Q: What does HSE06 ΔSCF on r2SCAN+rVV10 geometries give for a surface Zr atom (bonded to 6 O, and to O of the adsorbate; 1.0 Å below the adsorbate-free surface's top heavy atom; one of 2 alike) beside intact adsorbed acetylacetone (enol) on bare monoclinic ZrO2(-111) (coverage 0.75 per nm²) (remark: its lab check passed, but had no case like this; at best metastable, as a reacted form is lower; less sure for a transition metal in a compound)?
A: The core-level Zr 3d5/2 binding-energy shift (relative to the substrate's own line) is 0.06 eV.